Simulation summary

Within harmonic transition-state theory on rev-vdW-DF2, H loss from SiHBr2* to give SiBr2* and H* on the Si-terminated (10-11) facet of hexagonal-phase MoSi2 (remark: this method missed its lab check on barriers; no saddle, as the path falls straight to the products) is found to have a lg(k_rev/s⁻¹) at 300 °C, site-normalised, unit coverages of 7.2. Si2H6* dissociation to 2 SiH3* on CsCl-type RuSi(110) with Ru/Si termination was studied in harmonic transition-state theory on RPBE//rev-vdW-DF2 (remark: it probably has a faster way to split), where its lg(k_rev/s⁻¹) at 300 °C, site-normalised, unit coverages equals 5.4 and its log10 of the reactive sticking coefficient at 300 °C equals 0.0. the I-transfer step from adsorbed Al(CH3)3I to the Mo(110) surface, Al(CH3)3I* → Al(CH3)3* + I* was studied in harmonic transition-state theory on rev-vdW-DF2 (remark: this method missed its lab check on barriers; further bonds break past the saddle), where its lg(k_rev/s⁻¹) at 300 °C, site-normalised, unit coverages equals 3.4. the reaction of adsorbed hfac with adsorbed N2H4 to give adsorbed Hhfac and adsorbed NH2NH on Rh(111) (Hhfac: hexafluoroacetylacetone (enol), hfac: hexafluoroacetylacetonate) was studied in harmonic transition-state theory on optB88-vdW//rev-vdW-DF2 (remark: the same calculation in rev-vdW-DF2 missed its lab check on barriers; the saddle has no imaginary mode on a rigid slab), where its lg(k_rev/s⁻¹) at 300 °C, site-normalised, unit coverages equals 11.3. C-N bond scission in adsorbed CN to give C* + N* on Co/Si-terminated CoSi(100) was studied in harmonic transition-state theory on optB88-vdW//rev-vdW-DF2 (remark: the same calculation in rev-vdW-DF2 missed its lab check on barriers; the surface itself rearranges), where its lg(k_rev/s⁻¹) at 300 °C, site-normalised, unit coverages equals 1.4. Within harmonic transition-state theory on rev-vdW-DF2, the reaction SiClN(C(CH3)(NCH(CH3)2))(CH(CH3)2)* → iPr-amd* + SiCl* on Ni/Si-terminated NiSi(111) (iPr-amd: N,N'-diisopropylacetamidinate) (remark: this method missed its lab check on barriers) is found to have a lg(k_rev/s⁻¹) at 300 °C, site-normalised, unit coverages of -0.5. Within harmonic transition-state theory on RPBE//rev-vdW-DF2, the CH2ICO* + O* → CHICO* + OH* step on the (0001) surface of Ru (remark: the barrier may be too low, as DFT didn't follow the whole path; a reactant or product has no intact minimum) is found to have a lg(k_rev/s⁻¹) at 300 °C, site-normalised, unit coverages of 2.3. Within harmonic transition-state theory on r2SCAN+rVV10//rev-vdW-DF2, the step in which adsorbed Ta(CH3)3Cl2 and adsorbed AlI2 react to give adsorbed Ta(CH3)3Cl and adsorbed AlClI2 on Al-terminated Al3Ta(110) (remark: the same calculation in rev-vdW-DF2 missed its lab check on barriers; only an estimate, as no saddle converged) is found to have a lg(k_rev/s⁻¹) at 300 °C, site-normalised, unit coverages of -6.4. Within harmonic transition-state theory on r2SCAN+rVV10//rev-vdW-DF2, Ti(C2H4)Cl3* dissociation to TiCl3* + C2H4* on Al3Ti(110)-Al (remark: the same calculation in rev-vdW-DF2 missed its lab check on barriers; may include the slab's own magnetism) is found to have a lg(k_rev/s⁻¹) at 300 °C, site-normalised, unit coverages of 10.7. the reaction CH2NH2* → CHNH2* + H* on Mo/N-terminated β-Mo2N(001) was studied in harmonic transition-state theory on r2SCAN+rVV10//rev-vdW-DF2 (remark: the same calculation in rev-vdW-DF2 missed its lab check on barriers), where its lg(k_rev/s⁻¹) at 300 °C, site-normalised, unit coverages equals 6.7. Within harmonic transition-state theory on RPBE//rev-vdW-DF2, *CH3CH2CH3 → *CH3CHCH3 + *H on the N/Ti-terminated TiN(100) facet is found to have a lg(k_rev/s⁻¹) at 300 °C, site-normalised, unit coverages of 8.1 and a log10 of the reactive sticking coefficient at 300 °C of -20.7. Within harmonic transition-state theory on optB88-vdW//rev-vdW-DF2, Ni(NO)* dissociation to Ni* + NO* over Si-terminated NiSi2(111) (remark: the same calculation in rev-vdW-DF2 missed its lab check on barriers; the surface itself rearranges; a lower minimum than the products' lies just after the saddle) is found to have a lg(k_rev/s⁻¹) at 300 °C, site-normalised, unit coverages of 6.9. Within harmonic transition-state theory on optB88-vdW//rev-vdW-DF2, the reaction Si2* → 2 Si* on Si-terminated C54-TiSi2(111) (remark: the same calculation in rev-vdW-DF2 missed its lab check on barriers; the surface itself rearranges; the saddle has no imaginary mode on a rigid slab) is found to have a lg(k_rev/s⁻¹) at 300 °C, site-normalised, unit coverages of 11.3. Within harmonic transition-state theory on RPBE//rev-vdW-DF2, the reaction N2* → 2 N* on Al/Sc-terminated Al3Sc(111) is found to have a lg(k_rev/s⁻¹) at 300 °C, site-normalised, unit coverages of -5.7 and a log10 of the reactive sticking coefficient at 300 °C of -10.4. Within harmonic transition-state theory on rev-vdW-DF2, the surface reaction CHNH2* → CNH2* + H* on the Si-terminated PtSi(011) surface (axes b < a < c) (remark: this method missed its lab check on barriers; the surface itself rearranges) is found to have a lg(k_rev/s⁻¹) at 300 °C, site-normalised, unit coverages of 2.7. SiI3(ads) → SiI2(ads) + I(ads) on Ni-terminated δ-Ni2Si(100) (axes b < a < c) was studied in harmonic transition-state theory on RPBE//rev-vdW-DF2 (remark: a bond is so stretched that an adsorbate may be little more than its pieces; no saddle was found on the path), where its lg(k_rev/s⁻¹) at 300 °C, site-normalised, unit coverages equals 7.7. the reaction cyclo[C(CH2CH3)(SiH3)CHCHCHCH]* → cyclo[C(CH2CH3)(SiH2)CHCHCHCH]* + H* on Si-terminated CoSi2(111) was studied in harmonic transition-state theory on RPBE//rev-vdW-DF2, where its lg(k_rev/s⁻¹) at 300 °C, site-normalised, unit coverages equals -2.4 and its log10 of the reactive sticking coefficient at 300 °C equals -19.8. the reaction WOCl4* + Si* → WOCl3* + SiCl* on Si-terminated tetragonal WSi2(112) was studied in harmonic transition-state theory on rev-vdW-DF2 (remark: this method missed its lab check on barriers; the surface itself rearranges; the saddle has no imaginary mode on a rigid slab; the barrier may be far too high, as the path may not begin at the reactant's lowest pose), where its lg(k_rev/s⁻¹) at 300 °C, site-normalised, unit coverages equals 3.3. SiI3(ads) → SiI2(ads) + I(ads) on Si-terminated RhSi(011) (MnP type, axes b < a < c) was studied in harmonic transition-state theory on rev-vdW-DF2 (remark: this method missed its lab check on barriers; no saddle, as the path falls straight to the products; a reactant or product has no intact minimum), where its lg(k_rev/s⁻¹) at 300 °C, site-normalised, unit coverages equals 7.4. the reaction Ti(N(CH3)2)2Cl2* + Al(N(CH3)2)2* → Al(N(CH3)2)2Cl* + Ti(N(CH3)2)2Cl* on Al-terminated γ-TiAl(110) was studied in harmonic transition-state theory on optB88-vdW//rev-vdW-DF2 (remark: the same calculation in rev-vdW-DF2 missed its lab check on barriers; close to its periodic image, so may depend on the cell's size), where its lg(k_rev/s⁻¹) at 300 °C, site-normalised, unit coverages equals 7.0. the surface reaction Al(CH3)2Cl(ads) + CuI(ads) → Al(CH3)2ClI(ads) + Cu(ads) on Al-terminated θ-CuAl2(001) was studied in harmonic transition-state theory on rev-vdW-DF2 (remark: this method missed its lab check on barriers; the surface itself rearranges; only an estimate, as no saddle converged), where its lg(k_rev/s⁻¹) at 300 °C, site-normalised, unit coverages equals 9.1. decomposition of surface-bound Co(PF3) to Co* and PF3* on Al/Co-terminated CoAl (110) was studied in harmonic transition-state theory on RPBE//rev-vdW-DF2 (remark: may include the slab's own magnetism; the program warned about an electronic state; the saddle has no imaginary mode on a rigid slab; an earlier saddle may be higher; the saddle is mainly another motion than the bond's breaking), where its lg(k_rev/s⁻¹) at 300 °C, site-normalised, unit coverages equals 6.2. splitting of Co(CH2CCH2)(CO)3* into co-products Co(CO)3* and CH2CCH2* on the (0001) face of cobalt was studied in harmonic transition-state theory on rev-vdW-DF2 (remark: this method missed its lab check on barriers; a ligand is bound by another atom than usual; the program warned about an electronic state), where its lg(k_rev/s⁻¹) at 300 °C, site-normalised, unit coverages equals 9.5.